Task: estimate the r2SCAN-D4//ωB97X-D3(BJ) result for gaseous Co(CF3)(CO)3 (name: tricarbonyl(trifluoromethyl)cobalt) (remark: a ground state's spin is unsure).
Answer: ΔE_elec(triplet − singlet) 0.40 eV